- t-Hf0.5Zr0.5O2:Er (P42/nmc) with 12.5% Er on the cation sublattice and 3.12% charge-compensating V_O on the O sublattice, zero stress, one Hf14Zr14Er4O62 special quasirandom structure (SQS): LDA (remark: the same calculation in r2SCAN+rVV10 missed its lab check) relative energy (polar Pca2_1 phase = 0) -29.1 meV per formula unit
- Y:HfO2, tetragonal P42/nmc, 6.25% cation-site substitution with 1.56% compensating and 3.12% additional uncompensated O-site vacancies, zero stress, one Hf30Y2O61 special quasirandom structure (SQS): HSE06 on r2SCAN+rVV10 geometries (remark: the same calculation in r2SCAN+rVV10 missed its lab check; an electronic state is unsure) relative energy (polar Pca2_1 phase = 0) 22.5 meV per formula unit